Calculated properties

AlV3O9 in C2/c, V on Al's site; HSE06; ε(+2/+1) − E<sub>v</sub>: 1.15 eV; E<sub>c</sub> − ε(+2/+1): 2.75 eV; ε(+1/0) − E<sub>v</sub>: 2.38 eV; donor ionization energy (+1/0): 1.51 eV
erniggliite (Tl<sub>2</sub>SnAs<sub>2</sub>S<sub>6</sub>), (0001) face, Tl termination above 3 S, from the bulk band edges; r2SCAN+rVV10; ionization potential (IP): 5.21 eV
AgCuPSe<sub>4</sub> in #82, (001) face, half a layer of AgCu termination above 2 Se; r2SCAN+rVV10; average surface formation energy: 0.47 J/m2; average isotropic surface stress (positive = tensile): -0.2 N/m
La<sub>2</sub>MgRhO<sub>6</sub> in #14; r2SCAN; shortest Rh–O distance: 1.98 Å; shortest Mg–O distance: 2.04 Å; shortest La–O distance: 2.41 Å
CaIn<sub>2</sub>O<sub>4</sub> (calcium indate) in #227, Li dopant on a Ca site (LiCa); r2SCAN with HSE06 band edges (remark: further charges may be stable); acceptor ionization energy (0/−1): 1.14 eV; E<sub>c</sub> − ε(0/−1): 2.43 eV
TaV<sub>2</sub>Se<sub>6</sub> in #12; r2SCAN+rVV10; nearest atom-pair distance across the interlayer gap: 3.71 Å
RbCu<sub>2</sub>VS<sub>4</sub> in #40, Rb vacancy (Vac<sub>Rb</sub>), growth conditions most conducive to defect formation; r2SCAN with HSE06 band edges (remark: further charges may be stable); formation energy E<sub>f</sub> of the defect with charge -1 for a Fermi level at the top of the valence band: 1.28 eV
MnPt<sub>5</sub> in #12, (110) face, half a layer of Mn termination above Pt; r2SCAN; surface relaxation Δz of the outer Mn atoms (relative to the slab center, outward positive): -0.20 Å
CuGa0.625B0.375Se2 in I-42d, configurationally random alloy; r2SCAN; mean separation between nearest-neighbor gallium and selenium atoms: 2.42 Å; mean separation between nearest-neighbor boron and selenium atoms: 2.12 Å
PuB<sub>2</sub>O<sub>6</sub> in #5; HSE06; calculated E<sub>g</sub> (monolayer): 3.60 eV
BaLaAgTe<sub>3</sub> in #63, (130) face, Ag termination above BaTe; r2SCAN+rVV10; surface relaxation Δz of the outer Ag atoms (relative to the slab center, outward positive): -0.53 Å
K<sub>2</sub>MnS<sub>2</sub> in #72, (010) face, K termination above S; r2SCAN+rVV10; μ<sub>loc</sub> (topmost Mn atoms): 4.03 μ_B
CsCl-type RuSi in Pm-3m, dilute Ni solute; r2SCAN (remark: it replaces Si); enthalpy of solution at saturation: -0.25 eV; change in volume on solute incorporation: -1.3 Å³ per solute atom; magnetic moment of the solute atom: 0.9 μ_B
Ga<sub>2</sub>SiS in #122, S-on-Si antisite (SSi); HSE06 (remark: further charges may be stable); ε(+2/0) − E<sub>v</sub>: 1.50 eV; E<sub>c</sub> − ε(+2/0): 0.61 eV
CaCN<sub>2</sub> (calcium cyanamide) in #166, Ca vacancy (VCa); r2SCAN with HSE06 band edges; zero-phonon line for electron capture in charge state -1: 3.36 eV; relaxation energy for electron capture in charge state -1: 0.78 eV; mean energy of the phonons coupled to electron capture by a center of charge -1: 68 meV; Huang–Rhys factor (lower bound) for electron capture in the -1 charge state: 11.5; classical ΔE<sub>b</sub> for nonradiative electron capture at charge -1: 2.15 eV; photoluminescence peak energy for radiative recombination of a conduction-band electron with the defect in charge state -1: 2.58 eV
InGaZnO<sub>4</sub> (IGZO) in #10, F in an interstitial position (F<sub>i</sub>), ordered alloy structure; HSE06 (remark: F_i can rearrange into a lower defect); acceptor ionization energy (0/−1): 0.90 eV; E<sub>c</sub> − ε(0/−1): 2.08 eV
La<sub>3</sub>YO<sub>6</sub> in #148, La vacancy (VLa), growth conditions most conducive to defect formation; r2SCAN with HSE06 band edges; defect formation energy at mid-gap: 1.65 eV
AgSbO(SeO<sub>3</sub>)<sub>2</sub> in #63, (110) face, O termination above half a layer of Ag, Se and 3 O, from the bulk band edges; HSE06; ionization potential (IP): 7.00 eV
CaYAuTe<sub>3</sub> in #11, (001) face, 2 Te termination above Y, from the bulk band edges; HSE06; conduction band minimum below the vacuum level: 4.21 eV
BeGeSb<sub>2</sub> in #122, (110) face, Sb termination above BeGe, from the bulk band edges; HSE06; conduction band minimum below the vacuum level: 4.33 eV
NdSBr in #14, (010) face, S termination above Br, from the bulk band edges; HSE06 (remark: 4f levels left out); ionization potential (IP): 7.24 eV
layered perovskite NaLaTiO<sub>4</sub>, (001) face, Na termination above O; r2SCAN; surface relaxation Δz of the outer Na atoms (relative to the slab center, outward positive): -0.08 Å
chalcopyrite cadmium tin phosphide, (101) face, half a layer of P termination above Cd, P and Sn, from the bulk band edges; HSE06; conduction band minimum below the vacuum level: 3.85 eV; vs measured: CdSnP2 (chalcopyrite, I-42d): electron affinity = 4.41 eV
BaTi<sub>5</sub>O<sub>11</sub> (barium pentatitanate) in #14, neutral O vacancy (VO), Wyckoff 4e, x = 0.51, y = 0.57, z = 0.11, oxygen-rich growth conditions; r2SCAN; defect formation energy: 4.87 eV